With HSE06, we obtain for the (0 1 0) face of Sn4Au2Pd [C2/m, No. 12] (8.3 Å slab) a calculated energy gap of 0.0 eV.

With r2SCAN, we obtain for the (1 0 0) face of Pd4Sr2As3 [I-4m2, No. 119] (4.3 Å slab) a calculated energy gap of 0.0 eV.

With B1WC, we obtain for CsNa5Bi2 [P3m1] a calculated energy gap of 0.3 eV.

With HISS, we obtain for the (1 0 0) face of Fe4YSi2 [P42/mnm, No. 136] (10.5 Å slab) a calculated energy gap of 0.0 eV.